* B₂O₆SnZn (R-3, #148): derived from a search for surface states (r2SCAN) (remark: may differ on a face or cut of like energy) fraction of the bulk semilocal band gap retained at the surface 92 %
* dolomite-type B₂BaO₆Ti (R-3, #148): derived from a search for surface states (r2SCAN) (remark: may differ on a face or cut of like energy) fraction of the bulk semilocal band gap retained at the surface 87 %
* GeSiTe₃ (P2₁/c, #14): derived from a search for surface states (r2SCAN+rVV10) (remark: may differ on a face or cut of like energy) fraction of the bulk semilocal band gap retained at the surface 100 %
* HfSSe₂ (P2₁/m, #11): derived from a search for surface states (r2SCAN) fraction of the bulk semilocal band gap retained at the surface 91 %
* strontium gallium oxide (Sr₃Ga₄O₉) (P-1, #2): derived from a search for surface states (r2SCAN) fraction of the bulk semilocal band gap retained at the surface 92 %
* chalcopyrite As₂BeSi (I-42d, #122): derived from a search for surface states (r2SCAN) (remark: may differ on a face or cut of like energy) fraction of the bulk semilocal band gap retained at the surface 45 %
* CdAlAsSe (R3m): derived from a search for surface states (r2SCAN) fraction of the bulk semilocal band gap retained at the surface 100 %
* BSe₃Tl (Cc, #9): derived from a search for surface states (r2SCAN+rVV10) fraction of the bulk semilocal band gap retained at the surface 100 %
* double perovskite Ba₂O₆SbY: derived from a search for surface states (r2SCAN) fraction of the bulk semilocal band gap retained at the surface 53 %
* rosiaite-type O₆Sb₂Sr: derived from a search for surface states (r2SCAN) (remark: may differ on a face or cut of like energy) fraction of the bulk semilocal band gap retained at the surface 92 %
* barium magnesium phosphide (BaMg₂P₂) (P-3m1, #164): derived from a search for surface states (r2SCAN+rVV10) fraction of the bulk semilocal band gap retained at the surface 100 %
* mercury cadmium sulfide (HgCd₂S₃) (Cc, #9): derived from a search for surface states (r2SCAN+rVV10) (remark: may differ on a face or cut of like energy) fraction of the bulk semilocal band gap retained at the surface 92 %
* cubic Er₂Ge₂O₇: derived from a search for surface states (r2SCAN) (remark: may differ on a face or cut of like energy; a learned potential puts a cut that couldn't be used 0.39 J/m² lower; 4f levels left out) fraction of the bulk semilocal band gap retained at the surface 69 %
* Ga4Al2O9 (P-3c1): derived from a search for surface states (r2SCAN) fraction of the bulk semilocal band gap retained at the surface 94 %
* β-NOTa: derived from a search for surface states (r2SCAN) (remark: may differ on a face or cut of like energy) fraction of the bulk semilocal band gap retained at the surface 90 %
* Al₃Ge₂O₁₄SbSr₃ (P321, #150): derived from a search for surface states (r2SCAN) fraction of the bulk semilocal band gap retained at the surface 72 %
* cadmium zinc selenide (CdZn₄Se₅) (I-4m2, #119): derived from a search for surface states (r2SCAN+rVV10) (remark: may differ on a face or cut of like energy) fraction of the bulk semilocal band gap retained at the surface 100 %
* B₄O₇Sn (Pmn2₁, #31): derived from a search for surface states (r2SCAN) fraction of the bulk semilocal band gap retained at the surface 69 %
* strontium neodymium oxide (Sr₃Nd₄O₉) (Cc, #9): derived from a search for surface states (r2SCAN) (remark: 4f levels left out) fraction of the bulk semilocal band gap retained at the surface 49 %
* Cu₂Ga₂STe₃ (C2, #5): derived from a search for surface states (r2SCAN) (remark: may differ on a face or cut of like energy) fraction of the bulk semilocal band gap retained at the surface 100 %
* TlBiO3 (R3c): derived from a search for surface states (r2SCAN) (remark: may differ on a face or cut of like energy; a learned potential puts a cut that couldn't be used 0.19 J/m² lower) fraction of the bulk semilocal band gap retained at the surface 90 %
* barium beryllium nitride (BaBe₂N₂) (I4/mcm, #140): derived from a search for surface states (r2SCAN+rVV10) fraction of the bulk semilocal band gap retained at the surface 38 %
* barium silver tin sulfide (BaAg₂SnS₄) (I222, #23): derived from a search for surface states (r2SCAN) (remark: may differ on a face or cut of like energy) fraction of the bulk semilocal band gap retained at the surface 100 %
* orthorhombic LaYO3 (Pnma): derived from a search for surface states (r2SCAN) (remark: may differ on a face or cut of like energy) fraction of the bulk semilocal band gap retained at the surface 72 %